an O vacancy with added NH near the interface of amorphous HfO2 on amorphous In2O3, 2.0 Å into the amorphous HfO2 from interface 1 | TASK (remark: one site in one model; a metastable level in HSE06; the passivant doesn't stay bonded at the defect; includes a wider rearrangement of the stack; the same calculation in HSE06 missed its lab check) | Fermi level above the amorphous In₂O₃ VBM at which charge states +4 and +3 have equal formation energy: 1.13 eV | Fermi level above the amorphous In₂O₃ VBM at which charge states +3 and +2 have equal formation energy: 1.23 eV | Fermi level above the amorphous In₂O₃ VBM at which charge states +2 and +1 have equal formation energy: 1.63 eV